{"compound": "rhombohedral Li3TeS3F", "space_group": "R3m, rhombohedral", "method": "SevenNet-l3i5 (machine-learned potential)", "remark": "without LO-TO splitting", "highest Γ-point phonon frequency [1/cm]": 418}
{"compound": "monoclinic C6H3F3", "space_group": "C2/c, monoclinic", "system": "at 6 GPa", "method": "rVV10", "remark": "without LO-TO splitting", "highest Γ-point phonon frequency [1/cm]": 3234}
{"compound": "rhombohedral CaZrN2", "space_group": "R-3m, rhombohedral", "system": "with the lattice vectors of SrZrN2", "method": "r2SCAN", "remark": "without LO-TO splitting", "highest Γ-point phonon frequency [1/cm]": 558}
{"compound": "Ta2CoCu", "space_group": "I4/mmm", "method": "PBEsol", "remark": "without LO-TO splitting", "highest Γ-point phonon frequency [1/cm]": 239}